Simulation summary

Q: What does optB88-vdW give for Rb2PtC2 [P-3m1]?
A: The calculated band gap Eg is 1.09 eV.

Task: estimate the LDA result for vacancy-ordered double perovskite cesium hexachloroplumbate(IV).
Answer: calculated band gap Eg 1.02 eV